Simulation summary

| crystal | space group | case | theory | remark | A_iso(³³S) [MHz] | anisotropic ³³S hyperfine parameter b (A∥ = a + 2b) [MHz] |
|---|---|---|---|---|---|---|
| m-hafnium(IV) oxide | - | S_O–Ti_Hf complex, charge -1, spin 1/2, on the O site with 3 Hf at a mean 2.08 Å, about C1 symmetry, nucleus: S with 1 Ti at 2.31 Å and 2 Hf at 2.40 to 2.49 Å, part of the defect, 2.31 Å from the atom with the most spin | PBEsol on HSE06 geometries | the isotropic part lacks core polarization | -7.37 | -0.71 |
| zinc blende gallium monoarsenide | #216 | O_As–S_As complex, charge +1, spin 1/2, about Cs symmetry, nucleus: S with 4 Ga at 2.44 to 2.50 Å, part of the defect, 2.5 Å from the atom with the most spin | PBEsol on HSE06 geometries | this charge is never the stable one; the isotropic part lacks core polarization | 17.8 | 4.43 |
| wurtzite GaN | P63mc | Li on Ga's site next to S on N's site, charge 0, spin 1/2, about Cs symmetry, nucleus: S with 3 Ga at 2.23 to 2.25 Å and 1 Li at 2.25 Å, part of the defect, 3.19 Å from the atom with the most spin | PBEsol on HSE06 geometries | the isotropic part lacks core polarization | 3.56 | 3.49 |
| 2H-aluminium nitride | - | S_N–V_N complex, charge -1, spin 1/2, about C1 symmetry, nucleus: S with 4 Al at 2.21 to 2.33 Å, part of the defect, 3.46 Å from the atom with the most spin | PBEsol on HSE06 geometries | the isotropic part lacks core polarization | 1.49 | 0.09 |
| 4H-carborundum | #186 | S_C–S_C complex, 4H polytype, charge +1, spin 1/2, on the hexagonal site of C and the quasi-cubic site of C, about Cs symmetry, nucleus: S with 4 Si at 2.17 to 2.55 Å, part of the defect, 3.36 Å from the atom with the most spin | PBEsol on HSE06 geometries | the isotropic part lacks core polarization | 4.93 | 0.12 |